first TS of Si-N bond scission by HF in aqueous solution (Si(OH)3-NHSiH3 cluster model of silicon nitride), no further explicit waters, etchant at 1 mol/L, associative path; at this point: Si-F forms and H transfer by B3LYP-D4/C-PCM → silicon–nitrogen separation along the bond to the leaving group 1.837 Å, imaginary frequency magnitude 151 1/cm, d(Si–F) of the forming bond 2.435 Å, angle between the forming bond and the leaving-group bond 72 degrees
CF2 adsorbed on a fluorinated α-Al2O3(0001) surface bearing 5.1 terminal F/nm² and 5.1 bridging F/nm², not dissociated, surface concentration 0.73E14 cm-2 by r²SCAN+rVV10 → minimum C-Al distance between adsorbate C and surface Al 2.13 Å, largest change in C–F bond distance upon adsorption -0.031 Å
AlAs (F-43m) with C replacing 1.56% of the As atoms (3.4×10²⁰ cm⁻³), neutral dopants arranged periodically, fixed undoped r2SCAN cell, without spin-orbit interaction by DFT (r2SCAN) (remark: not checked against measurements) → shift of the valence band maximum on doping, referenced to the host atomic cores 0.033 eV, valence-band-edge spectral weight after doping 99 %, C character of the VBM 0.9 %, E_C(doped) − E_C(undoped) with the host cores aligned 0.017 eV, spectral weight P_Km(k) of the conduction band edge state 99 %, carbon character of the conduction band edge 0.5 %
the reaction Ir(MeCp)(chd)* + H* → Ir(chd)* + MeCpH* on Ir(100), MeCpH: 1-methylcyclopentadiene, chd: 1,3-cyclohexadiene by r²SCAN+rVV10//rev-vdW-DF2 (remark: this method puts whole depositions too far uphill; an adsorbate's ring lies on the surface, and has nearly left its metal) → surface reaction energy ΔE, each adsorbate in its own cell -0.35 eV
gaseous ReO(NMe2), name: (dimethylamido)oxorhenium by binary-encounter-Bethe (BEB) theory on G0W0 levels//ωB97X-D3(BJ) (remark: not checked against measurements) → total electron-impact ionization cross section at 50 eV 15.3 Å², total electron-impact ionization cross section at 70 eV 16.1 Å², total electron-impact ionization cross section at 100 eV 15.7 Å², total electron-impact ionization cross section at 200 eV 12.5 Å², total electron-impact ionization cross section at 500 eV 7.42 Å², total electron-impact ionization cross section at 1000 eV 4.52 Å²
diamond (C), substitutional Li (LiC), charge -1, spin 1, about Cs symmetry, nucleus: C with 3 C at 1.49 Å and 1 Li at 1.81 Å, with the most spin, mean of 2 alike by PBEsol on HSE06 geometries → ¹³C isotropic hyperfine parameter a_iso 45.7 MHz, b(¹³C) (where A∥ = a + 2b) 23.4 MHz, site spin magnetisation (Voronoi-cell integration) 0.389 electrons
β-Si3N4(0001) surface with 6.0 NH2 groups and 6.0 NH groups per nm², etch step (*N)2ZrF2 + HF(g) → (*N)ZrF3 + *NH (HF breaking the Zr-N back bond; once the site has reacted with 1 HF; Zr in place of the reacting Si atom; the site also has a dative bond to *NH; the site also has a dative bond to *NH2), 1.50 nm² surface cell by r²SCAN+rVV10 → HOMO level of the slab before the etch step (E_vac = 0) -4.74 eV, lowest unoccupied orbital energy of the initial slab on the absolute vacuum scale -0.93 eV, μ_⊥(products adsorbed) − μ_⊥(initial surface) per cell, positive toward the vacuum -0.28 e Å
hydroxylated (-111)-oriented monoclinic HfO2 surface with 2.3 × 10¹⁴ terminal and 2.3 × 10¹⁴ bridging OH per cm², gain peak (mostly the bend of CH bonded to two C and Hf; the highest in wavenumber of 4 such) in the infrared difference spectrum (after less before, reacting groups only, field normal to the surface, 20 cm-1 line width) of the step O-H* + HfCp2Cl2 → O-Hf(C5H5)2Cl* + HCl, cell area 1.3 nm² by r²SCAN+rVV10 (remark: such values missed their lab check in r2SCAN+rVV10; other bonds also changed, which the equation doesn't show; the product may have lower forms) → harmonic normal-mode frequency 1477 1/cm